Calculated properties

1. SnTi2Te6 (P-31m): rev-vdW-DF2 volume 30.2 Å³/atom
2. LN-type SnZnO$_{3}$, +3% biaxial strain in the (11-20) plane, other dimensions held: EV93 (remark: doubtful) mean electronic dielectric constant ε$_{∞}$ 4.708, mean long-wavelength refractive index 2.170
3. LaF2I (R-3m): CHGNet 0.3.0+D3(BJ) (machine-learned potential) (remark: without LO-TO splitting) maximum zone-center phonon frequency (no LO-TO splitting) 321 cm⁻¹
4. ordered AgSe$_{0.5}$S$_{0.5}$ (Cm): r2SCAN-L electronic density of states near the Fermi level (within about 0.4 eV) 0.409 states/eV per atom, mixing energy relative to AgSe and AgS in the C2/m structure 1.112 meV per atom
5. A15 V$_{3}$Sb: AM05 (remark: without LO-TO splitting) maximum zone-center phonon frequency (no LO-TO splitting) 283 cm⁻¹
6. ordered PtAl$_{0.5}$Ga$_{0.5}$ (P4/mmm): rSCAN electronic density of states near the Fermi level (within about 0.4 eV) 0.379 states/eV per atom
7. K$_{3}$Rb$_{3}$TeS$_{2}$Se$_{3}$ (R3), -0.75% uniaxial strain along [1-100]: HSE06 (remark: without LO-TO splitting) maximum zone-center phonon frequency (no LO-TO splitting) 373 cm⁻¹
8. 6H-SiC (P63mc), +1.6% biaxial strain in the (0001) plane: G0W0+BSE n$_{BSE}$(589 nm) 2.631; vs measured: unstrained SiC (6H, P63mc): refractive index 2.6 (visible range)
9. Li$_{4}$SO$_{3}$H$_{4}$ (Pm): HSE06 calculated density 1.613 g/cm^3, mean distance to the closest neighbouring atom 1.375 Å, lattice parameter a 4.681 Å, b-axis lattice constant 5.261 Å, unit cell dimension c 4.708 Å, conventional unit-cell parameter β 96.60 deg
10. hcp Mg (P6$_{3}$/mmc), -3.6% uniaxial strain along [11-20]: r²SCAN (remark: doubtful) energy difference ΔE with respect to the unstrained lattice 5.713 meV per atom
11. α-HgS, +1.6% biaxial strain in the (11-20) plane, other dimensions held: PBEsol+D3 calculated band gap E$_{g}$ 0.56 eV; vs measured: unstrained HgS (red HgS, P3121): band gap 2.1 eV
12. PdTa (P4/nmm), -1.5% biaxial strain in the (001) plane: r²SCAN volume 16.2 Å³/atom